DFT results

## Pt5CuAs (P4/mmm)
r²SCAN+rVV10 results
magnetic moment: 0.00 μB per atom

## HfW3Cl10 (Pnnm)
r²SCAN+rVV10 results
magnetic moment: 0.00 μB per atom

## Co4(HPO2Cl)(H2PO2)3Cl4·4H2O (P1)
r²SCAN+U+rVV10 results
magnetic moment: 0.00 μB per atom

## cesium silver bismuth fluoride CsAg7Bi8F32 (Immm)
r²SCAN0 results
magnetic moment: 0.00 μB per atom

## Ba4Mn4MoO3(PO4)(P2O7)3 (P1)
r²SCAN+U results
magnetic moment: 0.00 μB per atom

## LiNb2O4H (R-3m)
r2SCAN meta-GGA results
magnetic moment: 0.00 μB per atom

## lanthanum iron silicide LaFe3Si2 (P63/mmc)
r2SCAN meta-GGA results
magnetic moment: 1.03 μB per atom

## K-Ca-Au compound KCa2Au4 (I4/mmm)
r2SCAN meta-GGA results
magnetic moment: 0.00 μB per atom

## strontium niobium oxide SrNb3O6 (P-6)
r2SCAN meta-GGA results
remark: the magnetic order is undecided
magnetic moment: 0.02 μB per atom

## strontium platinum phosphide SrPt4P6 (R-3)
r2SCAN meta-GGA results
magnetic moment: 0.00 μB per atom

## scandium magnesium nitride Sc3MgN (Pm-3m)
r²SCAN+rVV10 results
magnetic moment: 0.00 μB per atom

## KNaCaNbAs3 (Pnma)
r2SCAN meta-GGA results
magnetic moment: 0.00 μB per atom

## Y2Te2Se (R-3m)
r2SCAN meta-GGA results
magnetic moment: 0.00 μB per atom

## iridium germanide Ir5Ge3 (R-3m)
r2SCAN meta-GGA results
magnetic moment: 0.00 μB per atom

## GaGePN4 (R3)
HSE06 hybrid DFT results
magnetic moment: 0.00 μB per atom

## strontium europium bismuth oxide Sr2EuBiO6 (P21/c)
r2SCAN meta-GGA results
remark: the magnetic order is undecided
magnetic moment: 0.60 μB per atom

## barium gold zirconium oxide Ba16AuZr3O24 (P-1)
r²SCAN0 results
remark: the magnetic order is undecided
magnetic moment: 0.02 μB per atom

## La4CrTiRu2O12 (P21/c)
r2SCAN meta-GGA results
remark: the magnetic order is undecided
magnetic moment: 0.00 μB per atom

## SrMo2O7 (P-1)
r2SCAN meta-GGA results
magnetic moment: 0.00 μB per atom

## K3Bi2V3O12 (C2/c)
r2SCAN meta-GGA results
magnetic moment: 0.00 μB per atom

## scandium indium sulfide ScInS2 (R-3m)
r2SCAN meta-GGA results
magnetic moment: 0.00 μB per atom

## LiBa2ScSi2 (P-4m2)
r²SCAN+rVV10 results
magnetic moment: 0.00 μB per atom

## Mo3Te3I (R-3)
r2SCAN meta-GGA results
magnetic moment: 0.00 μB per atom

## Y8(CN2)3N6 (P-31m)
HSEsol results
magnetic moment: 0.00 μB per atom